Simulation summary

Q: What does r2SCAN+rVV10 give for trigonal TaMoSSe$_3$ (space group P3m1) ((0001) in-plane biaxial strain of +2%)?
A: The DOS near E$_F$ (about ±0.2 eV) is 0.426 states/eV per atom.

Task: estimate the LDA result for tetragonal CaIn$_2$Si$_2$ (space group P4mm) (remark: doubtful: the k-mesh, or the interpolation on it, may be too coarse).
Answer: DOS near E$_F$ (about ±0.2 eV) 0.168 states/eV per atom

Q: What does PBEsol give for cubic CrFeCoSi (space group F$\bar{4}$3m) (remark: doubtful)?
A: The DOS near E$_F$ (about ±0.2 eV) is 0.891 states/eV per atom, the average v$_F$ is 1.637 10⁵ m/s, the spin polarization P close to the Fermi level is 24.68 % and the maximum spin magnetic moment on a single atom is 2.303 μ_B.

Q: What does TPSS give for hexagonal RuIr (space group P$\bar{6}$m2) ((0001) in-plane biaxial strain of -3.6%)?
A: The DOS near E$_F$ (about ±0.2 eV) is 0.985 states/eV per atom and the average v$_F$ is 5.493 10⁵ m/s.